DFT results

- InGaZnO4 in the amorphous state, O atom (bonded to 1 In, 1 Ga and 1 Zn; 3.24 Å from the defect) at an O vacancy (charge +2; the missing O was bonded to 1 In and 2 Zn; nearest metals In at 2.2 Å, Zn at 2.4 Å, Zn at 2.5 Å, Ga at 2.7 Å and Ga at 2.8 Å): LAK on r2SCAN geometries (remark: such values missed their lab check; a learned potential made the glass) ¹⁷O NMR quadrupolar coupling parameter C_Q 4.54 MHz